compound, symmetry, case, theory, remark, result
amorphous In-Ga-Zn-O (In:Ga:Zn = 1:3:2), -, "O atom (bonded to 3 In and 1 Ga; 3.72 Å from the defect) at an O vacancy holding two H (charge +2; as one H on metal and a hydroxyl; the missing O was bonded to 2 Ga and 1 Zn; nearest metals Ga at 1.7 Å, Zn at 1.9 Å, Ga at 2.5 Å, Ga at 3.1 Å and In at 3.5 Å)", LAK on r²SCAN geometries, "such values missed their lab check; a learned potential made the glass; the sign means little, as η is near 1", ¹⁷O QCC (C_Q) 2.54 MHz
the gas-phase reaction SnCl3(OMe) → SnCl3 + OMe, -, -, a collision-limit estimate on PBE0-D3(BJ), not checked against measurements, "maximum possible log10 k∞ at 200 °C, k∞ in s⁻¹ -11.9; maximum possible log10 k∞ at 300 °C, k∞ in s⁻¹ -6.5; maximum possible log10 k∞ at 400 °C, k∞ in s⁻¹ -2.8"
H-passivated Si(001)-2×1, -, "reaction SiH3CH3(g) + H* → SiH2CH3* + H2(g) (exchange with a surface group; the two bonds swap partners) at a surface Ge atom next to Si, in-plane supercell area of 2.36 nm²", transition-state theory on r²SCAN+rVV10, not checked against measurements, "base-10 logarithm of the forward reaction rate (s⁻¹ per vacant site) for the gaseous reactant at 1 Torr and 400 °C -10.8; base-10 logarithm of the forward reaction rate (s⁻¹ per vacant site) for the gaseous reactant at 1 Torr and 600 °C -7.5; base-10 logarithm of the forward reaction rate (s⁻¹ per vacant site) for the gaseous reactant at 1 Torr and 800 °C -5.3; base-10 logarithm of the forward reaction rate (s⁻¹ per vacant site) for the gaseous reactant at 1 Torr and 1000 °C -3.8; base-10 log of the elementary-step rate constant, in s⁻¹, from the adsorbed initial state at 400 °C -2.3"
Ti at the Σ3 (111)[1-10] STGB in bcc Mo, -, "sitting substitutionally on Mo positions, solute excess counted as 1.45 solute atoms per nm²", r²SCAN, the solute's site lies off the boundary plane, "smallest distance between an titanium atom and any molybdenum atom 2.69 angstrom; Bader charge of the Ti solute 1.21 e; increase in normal expansion over the pure, solute-free grain boundary -0.01 angstrom"
SiO2 (amorphous), -, "one Xe atom, lowest-energy interstitial site of one cell, centre 3.06 Å from the nearest pristine host atom, shortest contact with the host Xe···O 3.18 Å, static configuration", r²SCAN+rVV10, a learned potential made the glass, harmonic wavenumber ν̃ of the highest-frequency guest mode in a rigid glass matrix 80 cm⁻¹; harmonic vibrational frequency of the guest's 2nd highest mode with the glass atoms frozen 60 cm⁻¹; 3rd highest harmonic normal-mode frequency of the gas species with the glass network fixed 30 cm⁻¹
bulk SiGe (F-43m) in which 3.7% of the silicon sites are occupied by bismuth (impurity density 8.7×10²⁰ cm⁻³), -, "neutral dopants arranged periodically in an ordered alloy, fixed undoped r2SCAN cell, without spin-orbit interaction", r²SCAN, the same calculation in HSE06 missed its lab check; the Fermi level is uncertain, EF relative to the VB edge 0.989 eV
double-layer HfS2 with a 180° interlayer rotation and atomic planes stacked AbC CbA from bottom to top, -, "anion positions in capital letters, lowest atomic plane first", HSE06-D3(BJ) on r²SCAN+rVV10 geometries, "not checked against measurements; sensitive to the layer spacing, which this method didn't relax", ΔE vs. AbC AcB stacking 95.82 meV per unit cell
otherwise H-terminated GaN(0001) with one Sc atom substituted at the nearest equivalent top-layer site not bonded to the reaction site, -, "reaction CH3* + H* → CH4(g) (recombinative desorption) at two neighbouring top atoms (Ga-CH3 and Ga-H), θ_H = 0.75 ML, cell area 1.05 nm²", r²SCAN+rVV10, this method missed its lab check on barriers; the surface rearranged as it relaxed, "ΔE‡ 3.59 eV; Eb,rev referenced to the adsorbed products 0.51 eV"
cubic SrTiO3, Pm-3m, "interstitial Cr, with the pure elements as reservoirs", r²SCAN with HSE06 band edges, a lower state may be missing; not checked against measurements, defect formation energy E^f for a mid-gap Fermi level 0.55 eV; lowest-formation-energy charge state at midgap 4 e
isolated B⁰–As⁰ atom pair, -, "lowest electronic state found, relative to the separated-atom limit", scalar-relativistic r²SCAN, not checked against measurements, interatomic potential at 0.35 Å 971.5 eV; interatomic potential at 0.4 Å 698.7 eV; interatomic potential at 0.45 Å 501.9 eV; interatomic potential at 0.5 Å 364.1 eV; interatomic potential at 0.6 Å 201.2 eV; interatomic potential at 0.7 Å 118.7 eV
gas-phase reaction ScF2 → ScF + F, -, -, CCSD(T)//PBE0-D3(BJ), not checked against measurements; a ground state's spin is unsure, bond strength as the dissociation enthalpy at T = 298 K 614.9 kJ/mol
zinc-blende InP, F-43m, "vacancy of In next to interstitial H, in its lowest form at each charge", r²SCAN, -, "ΔV_rel (q = -1, EF = EV) -10.4 Å^3; relaxation volume for q = -1, EF at the CBM -24.1 Å^3; minimum dE_f/dε over defect orientations for biaxial tensile strain in the (001) plane, q = -1, EF at the VBM 21 meV/%; maximum dE_f/dε over defect orientations for biaxial tensile strain in the (001) plane, q = -1, EF at the VBM 50 meV/%; lowest slope of formation energy vs. tensile strain among defect orientations, uniaxial stress along [110], charge -1, Fermi level at the valence band maximum -3 meV/%; max. dE_f/dε over orientations (uniaxial stress ∥ [110], tensile ε > 0, q = -1, EF = E_VBM) 34 meV/%"